Computed values

With optPBE-vdW, we obtain for silver magnesium gallium telluride (AgMg$_2$GaTe$_4$) (space group I-42m) a calculated band gap of 1.10 eV. With GGA-PBEsol, we obtain for lithium azide (space group R-3m) a mean electron effective mass of 1.64 electron masses. With HSE, we obtain for Ga$_2$InNSbAs (space group Cm) a density of states within about 0.4 eV of the Fermi level of 0.028 states/eV per atom and an energy of mixing from Ga2InNSb2 and Ga2InNAs2 in the Imm2 structure of 16.93 meV/atom. Calculations on Ni$_4$Au intermetallic (space group R-3m) (external pressure of 2 GPa) with DFT-LDA yield a net magnetic moment of 0.45 μB per atom. Calculations on HfSeTe (space group P-3m1) with rVV10 yield a lowest optical phonon at the zone centre (negative if imaginary) of 20.72 cm⁻¹. Calculations on Cu$_2$SiO$_3$ (space group Cmc2$_1$) (-0.8% (100) biaxial strain) with rVV10 yield a calculated band gap of 1.22 eV. Experiment gives CuInS2 (chalcopyrite, I-42d) a band gap of 1.55 eV. Calculations on CuAu-ordered copper indium disulfide with HSE yield a calculated band gap of 1.11 eV. Calculations on BaSb2As2O11 (space group R-3m) with r²SCAN yield a lowest optical phonon at the zone centre (negative if imaginary) of -186.7 cm⁻¹. With HSE, we obtain for TiRh$_2$ intermetallic (space group Cmmm) (+0.5% (001) biaxial strain) a density of states within about 0.2 eV of the Fermi level of 0.459 states/eV per atom, an energy relative to the unstrained cell of 0.720 meV/atom and a mean in-plane stress, positive in tension of 1.732 GPa. With GGA-PBEsol, we obtain for CoPt$_8$ intermetallic (space group I4/mmm) (remark: doubtful: two programs disagree under PBEsol) a density of states within about 0.2 eV of the Fermi level of 1.383 states/eV per atom and a largest spin moment on one atom of 2.112 μB. Calculations on ordered YHf$_{0.75}$Zr$_{0.25}$Bi (space group C2/m) with HSE yield a volume of 26.2 Å³ per atom. With GW (G0W0@PBEsol), we obtain for TiSiC$_2$ (space group P-4m2) (ε_[001] = -2%, uniaxial) a calculated band gap of 0.86 eV. Calculations on RhPt3 (space group Pm-3m) with DFT-LDA yield a calculated band gap of 0.00 eV. Calculations on vanadium nickel silicide (VNiSi) (space group Imma) (fixed NbNiSi cell) with GGA-PBEsol yield a resistivity at 300 K of 63.0 μΩ cm. With PET-OMat-S (machine-learned potential), we obtain for Mo$_3$Rh intermetallic (space group P6$_3$/mmc) a formation energy of 0.10 eV per atom. With r²SCAN, we obtain for barium ruthenium arsenide (BaRuAs) (space group P4/nmm) a formation energy of -0.78 eV per atom. With GGA-PBEsol, we obtain for rubidium sodium scandium sulfide (RbNa$_2$Sc$_3$S$_6$) (space group Cm) a formation energy of -1.75 eV per atom. With r²SCAN, we obtain for Zr2NiAl (space group Pmm2) a density of 6.170 g/cm³, a mean distance to the nearest neighbour of 2.702 Å, a lattice constant a of 3.302 Å, a lattice constant b of 4.541 Å, a lattice constant c of 4.813 Å and a mean distance from the Zr site to its first shell of neighbours of 2.979 Å. With LDA+SOC, we obtain for cesium zinc arsenide (CsZnAs) (space group C2/m) a calculated smallest direct gap of 0.774 eV. With HSE, we obtain for Mo$_2$PtPd$_3$ intermetallic (space group Pmm2) a calculated band gap of 0.00 eV. With vdW-DF2, we obtain for C15b MgLaNi$_4$ a density of states within about 0.2 eV of the Fermi level of 0.968 states/eV per atom. Calculations on Au$_3$Sn intermetallic (space group Pmmn) with GGA-PBEsol yield a lowest optical phonon at the zone centre (negative if imaginary) of 33.86 cm⁻¹. With HSE, we obtain for Nb5Cr (space group Cmmm) a volume of 16.8 Å³ per atom. With GGA-PBEsol, we obtain for NbAg$_2$Cu intermetallic (space group P4/mmm) (fixed NbRu$_2$Cu cell) a Drude plasma energy (along c) of 5.161 eV, a resistivity times mean free path, ρλ (mean over directions) of 6.898 10⁻¹⁶ Ω m², a resistivity times mean free path, ρλ (in the basal plane) of 8.262 10⁻¹⁶ Ω m² and a resistivity times mean free path, ρλ (along c) of 5.185 10⁻¹⁶ Ω m².